First-principles data

| Compound | Space group | Case | Functional | Result |
|---|---|---|---|---|
| V3GaC | Pm-3m | on the lattice of Ti3GaC | HSE06 | bulk elastic modulus 127 GPa |
| TaHfSe4 | P-3m1, No. 164 | - | vdW-DF3-opt2 | DOS within ~0.4 eV of E_F 0.359 states/eV per atom |
| Ca2CdPBi | Cmc2_1, No. 36 | - | r2SCAN | formation enthalpy -0.91 eV atom⁻¹ |
| NaSO4 | P-1 | - | PBEsol+D3 | calculated E_g 4.10 eV |
| IrLaBa2O6 | C2/m, No. 12 | under biaxial strain of +1% in the (001) plane | PBEsol | net magnetic moment μ 0.20 Bohr magnetons per atom |
| GaNiAuTi | F-43m, No. 216 | - | PET-OMat-S (machine-learned potential) | formation enthalpy -0.36 eV atom⁻¹ |
| Au6Al | R-3 | at 5 GPa | r2SCAN | DOS within ~0.2 eV of E_F 0.306 states/eV per atom |
| W2Si | P-31m, No. 162 | under biaxial strain of -2% in the (0001) plane | PBEsol | reflectivity R(λ = 589 nm) 49.99 %; refractive index n (λ = 589 nm) 4.252; extinction coefficient at 589 nm 2.536; refractive index n (λ = 193 nm) 1.398; extinction coefficient at 193 nm 2.379 |
| Ir2FeIn | Fm-3m, No. 225 | - | PBEsol | DOS within ~0.4 eV of E_F 0.992 states/eV per atom; spin polarization P close to the Fermi level -69.25 %; largest local magnetic moment (spin contribution) 3.151 μ_B |
| Hg2SiS4 | I-42m, No. 121 | - | r²SCAN+D4 | cell volume per atom 24.4 Å³ per atom |
| B3AlP4 | Amm2, No. 38 | - | r2SCAN | v_t (polycrystal) 6.247 km s⁻¹; Debye temperature (elastic) 853.5 K |
| Sn4Ir5Hf | P4/mmm, No. 123 | - | r2SCAN | cell volume per atom 17.3 Å³ per atom |